Simulation summary

GGA-PBE predicts that the cubic ruthenium metal (110) surface (space group Fm-3m) (9.3 Å film) (remark: doubtful: it includes the strain energy of another functional's geometry) has a specific surface energy of 2.85 J m⁻².
revPBE predicts that the w-boron nitride (11-20) surface (space group P63mc) (12.7 Å film) (remark: doubtful: it includes the strain energy of another functional's geometry) has a specific surface energy of 2.00 J m⁻².
GGA-PBEsol gives the orthorhombic Hf4CN (010) surface (space group Cmmm) (7.5 Å film) a DOS within ~0.2 eV of E_F of 0.808 states/eV per atom.
SevenNet-l3i5 (machine-learned potential) gives a N-for-S substitution in hexagonal dihafnium sulfide (space group P63/mmc) (1 in 8) a ΔE_sub of 1.31 eV.
GGA-PBEsol gives a sheet of ZrSe2 a calculated widest DOS gap near the Fermi level E_F of 0.697 eV and a calculated HOMO-LUMO gap of 0.697 eV.
GGA-PBEsol predicts that the orthorhombic zirconium orthogermanate (010) surface (space group Cmmm) (6.7 Å film) has a nearest-neighbor distance averaged over all atoms of 1.909 Å, a slab thickness between the outermost nuclei of 6.114 Å and a minimum interatomic distance of 1.833 Å.
GGA-PBEsol gives monoclinic ordered PdTe0.5Se0.5S (space group Pc) an alloy formation enthalpy from the Pca21 parent compounds PdSeS and PdTeS of 5.817 meV per atom.
RPBE gives the tetragonal ordered W0.2Mo0.8 (110) surface (space group I4/m) (14.8 Å film) a DOS within ~0.2 eV of E_F of 0.731 states/eV per atom.
r²SCAN gives a neutral S vacancy in trigonal ordered W0.5Mo0.5S0.5Te1.5 (space group P3m1) (24-atom cell) (remark: doubtful) a net spin magnetization integrated over the cell of 0.125 μB and a maximum site-projected spin moment of 0.045 μB.
GGA-PBE predicts that a neutral In vacancy in trigonal ordered In0.25Al0.75N (space group P3m1) (32-atom cell, from the pure elements) (remark: doubtful: it includes the strain energy of another functional's geometry) has a defect formation energy of 4.81 eV.
GGA-PBEsol predicts that the tetragonal Ti2NbN3 (001) surface (space group I4/mmm) (12.8 Å film) has a specific surface energy of 1.58 J m⁻².
GGA-PBE gives the WC-type molybdenum monocarbide (11-20) surface (7.2 Å film) a DOS within ~0.2 eV of E_F of 0.473 states/eV per atom.